DFT results

Calculations on Mg2STe in I-42d (at 1 GPa) with evGW0@r2SCAN yield a theoretical smallest direct gap of 4.247 eV.